Simulation summary

crystal; symmetry; functional; result
WMo3; Cm; r2SCAN; "mean Bader basin volume (W) 16.7 Å³; mean Bader basin volume (Mo) 15.4 Å³"
Ag10Si3S11; P-1; r2SCAN; "electron density of states mass 0.30 m_e; effective density of conduction states at 300 K 4e+18 per cm³; distance to the next conduction band 0.84 eV; hole mass 1.7 m_e; hole density of states mass 3.1 m_e; effective density of valence states at 300 K 1.4e+20 per cm³"
Ag2PbCdF6; P21/c; r2SCAN; volume 15.9 Å³ per atom
Mn₈O₁₃F₃; #1; r2SCAN+U; states at the Fermi level 0.051 per eV per atom
Mn₅Si₄O₁₄; #2; r2SCAN+U; energy of formation -2.56 eV per atom
Na6NpO6; R-3; r2SCAN+U; magnetisation 0.065 T
Ba3Sr2Ir; C2/c; r2SCAN+rVV10; states at Fermi level with spin-orbit coupling 0.90 per eV per atom
Sb₁₆S₃; #166; r2SCAN+rVV10; "permittivity at 633 nm (ε1) 3.8; permittivity at 633 nm (ε2) 38"